When Ti3C in Pbcn is calculated with r²SCAN, the density is 4.48 g/cm³, the E_coh is 5.89 eV/atom and the density of states at the Fermi energy is 0.768 per eV per atom. We ran r2SCAN+U on MgNi2Mn3O8 in P2/m and found that its density is 4.88 g/cm³. When GeV3OS4 in C2/m is calculated with r2SCAN+rVV10, the density is 4.28 g/cm³, the E_compound − E_competing phases is 80 meV/atom and the E_coh is 5.06 eV/atom. We ran r2SCAN+rVV10 on CuHg3AlO5 in P-3m1 and found that its density is 9.30 g/cm³, its E_compound − E_competing phases is 296 meV/atom, its E_coh is 3.37 eV/atom and its density of states at the Fermi energy is 0.31 per eV per atom.